Simulation summary

r²SCAN+U gives V2O3 (C2/c) an elastic tensor component C$_{44}$ of 108 GPa, an elastic tensor component C$_{55}$ of 107 GPa, an elastic tensor component C$_{66}$ of 84.9 GPa, an elastic tensor component C$_{15}$ of -5.7 GPa, an elastic tensor component C$_{25}$ of -11.6 GPa and an elastic tensor component C$_{35}$ of -5.9 GPa. DFT-r2SCAN predicts that V3Mo6Cr2 (C2/m) has a (ρλ)_max (worst transport axis) of 17.7 ×10⁻¹⁶ Ω m². r²SCAN+rVV10 predicts that Al1 Cl6 K1 Pb1 (P312) has a V/N of 29 Å^3/atom. DFT-r2SCAN predicts that Co4 Eu1 Li1 P4 (P4/mmm) has an E$_f$ of -0.8 eV atom⁻¹. DFT-r2SCAN predicts that La4 Mg3 Rh2 (P2/m) has an optical dielectric constant (real part, 633 nm) of -4.7 and a dielectric loss factor ε″ at 633 nm wavelength of 18. DFT-HSE06 gives In1 S1 Sb1 (Cm) a calculated bandgap of 1.3 eV. DFT-r2SCAN gives O5 Po1 Sr1 Zn1 (C2/c) a splitting of the top two valence bands of 0.00 eV. DFT-r2SCAN predicts that N3 Sr2 V1 (Cmce) has an electron m* (∥ a) of 0.36 m0, an effective electron mass in the c direction of 1.4 m0 and a m$_e$*[010] of 3.6 m0. DFT-r2SCAN predicts that Ba3 O6 Ru1 (P2$_1$/c) has a Pugh's ratio B/G of 4.99, a compressional wave velocity of 4.49 km s⁻¹, a v$_t$ of 1.78 km s⁻¹, a mean sound speed of 2.02 km s⁻¹, a Debye temperature T$_D$ of 235 K and a minimum lattice thermal conductivity of 0.69 W/(m K). DFT-r2SCAN gives Ti2Pd5Cu (I4/mmm) a density of states at the Fermi level of 0.64 per eV per atom. r²SCAN+rVV10 gives C$_4$H$_6$N$_{10}$ (P2$_1$/c) a m$_h$* (12° from a) of 2.1 m0, a hole mass along the b-axis of 4.9 m0 and a valence-band hole effective mass at an angle of 12° to the reciprocal axis c* of 12 m0. DFT-r2SCAN predicts that Co3 Mg2 Mn1 S8 (R-3m) has a local magnetic moment on Mn of 3.71 μ_B.